First-principles data

crystal & symmetry & case & expt. & theory & remark & result \\
\hline
CaAg & No. 63 & - & - & PBE+D3(BJ) & - & electronic DOS in a window of about ±0.2 eV centered on the Fermi energy 0.573 states/eV per atom \\
Ni₃Zn₃GaSb & No. 38 & at 8 GPa & - & PBEsol & - & a-axis length 4.190 Å; b-axis lattice constant 5.294 Å; lattice constant c 9.177 Å; density 9.196 g/cm3; nearest-neighbor distance averaged over all atoms 2.484 Å; minimum first-shell distance around Ga 2.465 Å \\
MnCrC2 & Amm2 & - & - & PET-OMat-S (machine-learned potential) & - & mean atomic volume 7.9 A^3/atom \\
Cs₂NaAlCl₆ & No. 225 & (001) in-plane biaxial strain of -1% & - & PBE+D3(BJ) & doubtful & reciprocal of the direction-averaged inverse hole effective mass 1.630 m0 \\
γ-potassium nitrate & - & +3% axial strain in the [11̄00] direction & unstrained KNO3 (Pnma): refractive index = 1.335 (at 589 nm, lower of two listed indices) & LDA & - & average high-frequency dielectric constant 2.166; static refractive index n(0) averaged over directions 1.472 \\
GeBiSbTe₄ & No. 166 & +1% axial strain in the [11̄00] direction & - & rVV10 & - & electron band mass 0.13 m0 \\
PtPd₂NiGe₄ & No. 6 & (001) in-plane biaxial strain of -0.5% & - & PBE & - & longest Pd–neighbour distance in the first coordination sphere 3.001 Å; lattice strain Δd/d_0 of the (001) planes 0.581 % \\
YSc₂GaN₄ & No. 139 & - & - & MACE-MPA-0 (machine-learned potential) & - & lowest ω_opt(Γ) (< 0 if imaginary) -135.0 cm⁻¹ \\